## W (space group Im-3m), Al_W at a ⟨100⟩-type edge dislocation, b = ⟨100⟩, ξ ∥ ⟨011⟩, (011) glide plane, defect repeated periodically every 8.9 Å along the line
DFT-PBEsol results
Al nearest-neighbour distance at the dislocation core: 2.55 Å
Löwdin Q(Al), core site: -0.61 e
lowest-energy site to core center distance: 1.7 Å
excess Voronoi volume of its most stable site in the clean dislocation core: -5.7 %

## Ni (space group Fm-3m), substitutional Al (Ni site) at the 1/2⟨110⟩ dislocation of edge character, b = 1/2⟨110⟩, ξ ∥ ⟨112⟩, (111) glide plane, defect repeated periodically every 8.7 Å along the line
RPBE results
Al nearest-neighbour distance at the dislocation core: 2.44 Å
Löwdin Q(Al), core site: -0.88 e
Hirshfeld-projected atomic moment of aluminum at the dislocation core: 0.06 μB
lowest-energy site to core center distance: 1.9 Å
excess Voronoi volume of its most stable site in the clean dislocation core: 5.5 %

## extra aluminum atom in a bond-switched, ordinary-density glassy SiO2 model, in the +1 charge state, mean over the most stable site of each cell
DFT-r2SCAN results
remark: this method missed its lab check; the glass is a bond-switching model
nearest-neighbor distance of Al: 1.67 Å

## Ru (space group P63/mmc), Ru-site Al at an ⟨a⟩ edge dislocation of the prismatic slip system, dislocation with 1/3⟨11-20⟩ Burgers vector on the (1-100) slip plane, line sense along [0001], supercell length 8.5 Å per defect along the line
DFT-PBEsol results
shortest interatomic distance to Al in the bulk crystal: 2.65 Å
Löwdin atomic charge on Al (bulk): -0.51 e